Computed values

Crystal	Functional	Remark	Reaction energy with each species adsorbed separately [eV]
transfer of PF3 from adsorbed Rh(PF3) to the Rh(100) surface, leaving a Rh adatom	optB88-vdW//rev-vdW-DF2	this method puts whole depositions too far uphill; a ligand is bound by another atom than usual	-0.16